Calculated properties

[DFT-PBEsol] P42/nmc-phase Hf0.25Zr0.75O2 whose cation sites are 6.25% Y and whose O sites are 1.56% vacant, the vacancies compensating the dopant, relaxed lattice parameters and positions (zero stress), one Zr23Hf7Y2O63 SQS, no configurational averaging (remark: the same calculation in r2SCAN+rVV10 missed its lab check): ΔE vs. Pca2_1 = 8.4 meV per formula unit
[DD-PBE0 on HSE06 geometries] monoclinic HfO2 (P21/c), Sn on Hf's site next to interstitial N, charge +2, spin 1/2, about C1 symmetry, nucleus: Hf with 7 O at 2.02 to 2.26 Å and 1 N at 2.94 Å, 2.94 Å from the atom with the most spin (remark: the isotropic part lacks core polarization): Hf-177 isotropic HFCC = 22.9 MHz, axial part (A∥ − A_iso)/2 of the ¹⁷⁷Hf hyperfine tensor = 1.50 MHz
[PBE0-D3(BJ)/SMD//B3LYP-D4] the aqueous reaction Br2 + Zn(OH)(SH)(H2O)2 → SHBr + ZnBr(OH)(H2O)2, undissociated molecules at 1 mol/L in pure water, no explicit solvent (remark: checked against only a few measurements): free energy of reaction ΔGr (T = 25 °C) = -97.5 kJ/mol
[DFT-r2SCAN] ZrN (Fm-3m), Ga migration by the vacancy mechanism, on N's site, paired with a vacancy of N (remark: not checked against measurements): solute–vacancy binding energy (positive = attractive) = 0.18 eV